| compound | space group | case | theory | remark | result |
|---|---|---|---|---|---|
| Nb5Ti3N8 | P2/m, monoclinic | -2% uniaxial strain along [010] | optB88-vdW | doubtful: the average over energy may be far from the value at the Fermi level itself, and can even change the other way | density of states within about 0.4 eV of the Fermi level 0.448 states/eV per atom |
| Sn5Si6 | C2/c | - | DFT-PBEsol | - | density of states within about 0.4 eV of the Fermi level 0.462 states/eV per atom |
| MgTi4O8 | R-3m, rhombohedral | +1% biaxial strain in the (0001) plane | DFT (LDA) | - | density of states within about 0.4 eV of the Fermi level 0.334 states/eV per atom; energy relative to the unstrained cell 2.221 meV/atom; mean in-plane stress, positive in tension 3.391 GPa |
| Ta4AlTe4Se4 | F-43m, cubic | - | DFT-PBEsol | doubtful: the average over energy may be far from the value at the Fermi level itself, and can even change the other way | density of states within about 0.4 eV of the Fermi level 0.583 states/eV per atom |
| La4B2N5 | C2/m, monoclinic | +1.6% uniaxial strain along [100], other dimensions held | DFT-PBEsol | - | density of states within about 0.4 eV of the Fermi level 0.144 states/eV per atom; energy relative to the unstrained cell 3.029 meV/atom; uniaxial stress, positive in tension 4.168 GPa |
| Cd2Sn2S2TeSe | Pmm2 | - | LAK | - | density of states within about 0.4 eV of the Fermi level 0.149 states/eV per atom |
| Ca3LaPb8 | P-4m2, tetragonal | - | PBE+D3 | - | density of states within about 0.4 eV of the Fermi level 0.584 states/eV per atom |
| V6PN2 | P-31m | P-31m order with 33% unlike pairs | DFT-PBE | - | density of states within about 0.4 eV of the Fermi level 0.834 states/eV per atom; energy relative to the P312 order -15.10 meV/atom |
| MoTi4V2N7 | R3m, rhombohedral | - | rVV10 | - | density of states within about 0.4 eV of the Fermi level 0.554 states/eV per atom |
| Hf2ZrNb3N6 | P3m1, trigonal | - | DFT (LDA) | - | density of states within about 0.4 eV of the Fermi level 0.378 states/eV per atom |
| Cu3Sn4O12 | Im-3, cubic | - | r2SCAN+rVV10 | - | density of states within about 0.4 eV of the Fermi level 0.228 states/eV per atom; spin polarisation near the Fermi level 88.73 %; largest spin moment on one atom 0.227 μB |
| W2NbCN2 | Pm, monoclinic | - | DFT-PBE | - | density of states within about 0.4 eV of the Fermi level 0.382 states/eV per atom |
| Cu2Cd3Sn3O8 | P4mm | - | optB88-vdW | - | density of states within about 0.4 eV of the Fermi level 0.265 states/eV per atom; largest spin moment on one atom 0.000 μB |
| W2MoSe9 | P-3m1, trigonal | - | AM05 | - | density of states within about 0.4 eV of the Fermi level 0.767 states/eV per atom |
| Sb4Ga4P5As3 | Cm | - | DFT-PBEsol | - | density of states within about 0.4 eV of the Fermi level 0.191 states/eV per atom |
| CoPtNi6Si4 | Pm, monoclinic | +1.6% uniaxial strain along [010], other dimensions held | vdW-DF-C09 | - | density of states within about 0.4 eV of the Fermi level 0.459 states/eV per atom |
| ordered WGe0.6Si1.4 | Fmm2, orthorhombic | +1.5% biaxial strain in the (001) plane | DFT-PBE | - | density of states within about 0.4 eV of the Fermi level 0.173 states/eV per atom; energy relative to the unstrained cell 8.763 meV/atom; mean in-plane stress, positive in tension 6.545 GPa |
| Pt5Pd2NiSi8 | Pm, monoclinic | +1.2% uniaxial strain along [010] | DFT-r2SCAN | - | density of states within about 0.4 eV of the Fermi level 0.259 states/eV per atom |
| ordered WSe0.5Te1.5 | Pm, monoclinic | - | r2SCAN+rVV10 | - | density of states within about 0.4 eV of the Fermi level 0.217 states/eV per atom |
| Ti3V3C2N4 | C2/m, monoclinic | +2.4% biaxial strain in the (001) plane | DFT-PBE | - | density of states within about 0.4 eV of the Fermi level 0.524 states/eV per atom; energy relative to the unstrained cell 17.59 meV/atom; mean in-plane stress, positive in tension 12.10 GPa |
| Ti8C5 | R-3m, rhombohedral | at 16 GPa | DFT-PBEsol | - | density of states within about 0.4 eV of the Fermi level 0.472 states/eV per atom |
| TaTi3Si8 | Pmm2, orthorhombic | - | DFT-PBEsol | - | density of states within about 0.4 eV of the Fermi level 0.335 states/eV per atom |
| Cr2AgTe4 | Fd-3m, cubic | +1% biaxial strain in the (001) plane | vdW-DF-cx | - | density of states within about 0.4 eV of the Fermi level 0.326 states/eV per atom; spin polarisation near the Fermi level 37.33 %; largest spin moment on one atom 2.921 μB |
| HfTi2RuO8 | Pm, monoclinic | - | DFT-PBEsol | - | density of states within about 0.4 eV of the Fermi level 0.341 states/eV per atom; spin polarisation near the Fermi level -14.15 %; largest spin moment on one atom 0.261 μB |